First-principles data

crystal; symmetry; theory; real part ε1 of the complex permittivity for 633 nm light; imaginary part of the relative permittivity at 633 nm
rhombohedral Ca2PtAl; R3m, No. 160; r2SCAN+rVV10; -7.2; 8.0